Calculated properties

At the SG4 level, BaSrTaNbO7 (P1) (remark: doubtful: it includes the strain energy of another functional's geometry) shows an enthalpy of mixing ΔH$_{mix}$ from the Cm end members Sr$_{2}$TaNbO$_{7}$ and Ba$_{2}$TaNbO$_{7}$ of 10.04 meV/atom.